DFT results

HSE06 (relaxed in HSE06) + transition-state theory with r²SCAN prefactors gives interstitial H in amorphous Ga-Zn oxide (Ga:Zn = 1:1) (162-atom sample no. 4) (remark: a learned potential made the glass; the activation energy is too high, to judge by measurements) a log10 of the defect diffusivity in cm²/s, charge +1, 100 °C of -17.7, a log10 of the defect diffusivity in cm²/s, charge +1, 200 °C of -14.3, a log10 of the defect diffusivity in cm²/s, charge +1, 300 °C of -12.0 and a log10 of the defect diffusivity in cm²/s, charge +1, 400 °C of -10.5.
HSE06 + transition-state theory with r²SCAN prefactors gives oxygen vacancy in amorphous In–Ga–Zn–O (In:Ga:Zn = 1:4:1) (174-atom model no. 3) (remark: a learned potential made the glass; not checked against measurements) a log10 of the defect diffusion coefficient in cm²/s at 100 °C, with the Fermi level at the CBM and trapping at charge 0 of -25.2, a log10 of the defect diffusion coefficient in cm²/s at 200 °C, with the Fermi level at the CBM and trapping at charge 0 of -20.0, a log10 of the defect diffusion coefficient in cm²/s at 300 °C, with the Fermi level at the CBM and trapping at charge 0 of -16.5 and a log10 of the defect diffusion coefficient in cm²/s at 400 °C, with the Fermi level at the CBM and trapping at charge 0 of -14.0.
HSE06 (relaxed in HSE06) + transition-state theory with r²SCAN prefactors predicts that oxygen vacancy (V_O) in low-density amorphous InGaZnO₄ (ρ = 4.75 g/cm³) (168-atom model no. 6) (remark: a learned potential made the glass; not checked against measurements) has a log10 of the defect diffusivity in cm²/s, charge +2, 100 °C of -24.5, a log10 of the defect diffusivity in cm²/s, charge +2, 200 °C of -19.3, a log10 of the defect diffusivity in cm²/s, charge +2, 300 °C of -15.9 and a log10 of the defect diffusivity in cm²/s, charge +2, 400 °C of -13.6.
HISS + transition-state theory with r²SCAN prefactors gives interstitial H in amorphous In-Ga-Zn oxide (In:Ga:Zn = 1:1:2) (162-atom sample no. 1) (remark: a learned potential made the glass; the activation energy is too high, to judge by measurements) a log10 of the defect diffusivity in cm²/s, charge +1, 100 °C of -18.2, a log10 of the defect diffusivity in cm²/s, charge +1, 200 °C of -14.6, a log10 of the defect diffusivity in cm²/s, charge +1, 300 °C of -12.4 and a log10 of the defect diffusivity in cm²/s, charge +1, 400 °C of -10.8.